Calculated properties

## HfTaV2Ge2 (P4mm)
rSCAN results
density of states within about 0.4 eV of the Fermi energy: 0.441 states/eV per atom

## MgHgSe2 (P4/mmm)
TASK results
density of states within about 0.4 eV of the Fermi energy: 0.202 states/eV per atom

## SnGe₄Pb₇ (P3m1, trigonal)
HISS results
density of states within about 0.4 eV of the Fermi energy: 0.451 states/eV per atom

## YAg (Pm3̄m, cubic)
DFT-LDA results
density of states within about 0.4 eV of the Fermi energy: 0.799 states/eV per atom